## a Ga dangling bond (backed by two As and one O) with Si in place of the Ga near the interface of Al2O3 on cation-terminated In0.5Ga0.5As(001), 0.3 Å into the In0.5Ga0.5As from interface 2, the lower cation-terminated (001) face of In0.5Ga0.5As against Al2O3
HISS results
remark: one site in one model; one charge is only metastable; the same calculation in HSE06 missed its lab check
Fermi level position above the In0.5Ga0.5As VBM where the stable charge state changes between +1 and 0: 0.90 eV
Fermi level position above the In0.5Ga0.5As VBM where the stable charge state changes between 0 and -1: 1.71 eV
Fermi level position above the In0.5Ga0.5As VBM where the stable charge state changes between -1 and -2: 1.87 eV